DFT results

At the PBEsol level, NaLuO2 (R3m) shows a calculated minimum direct energy gap of 3.358 eV.

At the MS-PBEl level, Mo4Ru2Nb3 (P-3m1) shows a calculated energy band gap of 0.00 eV.

At the r2SCAN level, Sc6As2PSe3 (C2/m) (-1.2% [100] uniaxial strain) shows a maximum first-shell bond length around phosphorus of 2.718 Å and a mean strain normal to the load axis of 0.277 %.

According to PBEsol, Y3Si2N3O4 (I-4m2) has a K0 of 224 GPa.

According to PBEsol+DMFT, HfV3CN3 (I4mm) has a highest long-lived on-site d-electron moment in the paramagnetic (PM) phase of 0.633 μB, a largest unscreened (instantaneous) d-shell local moment of 1.837 μB and a quasiparticle mass enhancement of 1.863.

According to r2SCAN, Mg5Hg3S5Se3 (P3m1) has a wavenumber of the lowest-lying optical phonon at the Brillouin zone centre (negative if imaginary) of 14.69 cm^-1.

At the r2SCAN level, Ge2C3 (C2/m) shows a V/N of 10.9 Å³/atom.

According to PBEsol, CuPd2Y3 (P4/mmm) has a (ρλ)_ab of 10.75 10⁻¹⁶ Ω m², a (ρλ)_c of 18.03 10⁻¹⁶ Ω m², a Poisson's ratio (Voigt–Reuss–Hill average) of 0.335, a polycrystalline P-wave velocity of 4.330 km/s, an aggregate shear-wave velocity VS of 2.158 km/s and a ΘD (elastic) of 263.2 K.